First-principles data

rev-vdW-DF2 predicts that the band of the wag of SiH2 bonded to C and Si (mixed with the C-Si stretch of SiH2 bonded to C and Si; one mode per cell) at the reacting site after the step Si2H6(g) → Si2H5* + H* (at the two atoms of one dimer (bare Si and bare C)) on (2×1) reconstruction of clean Si(001) (2.4 nm² per periodic cell) (remark: the product may have lower forms) has a harmonic normal-mode frequency of 718 cm⁻¹.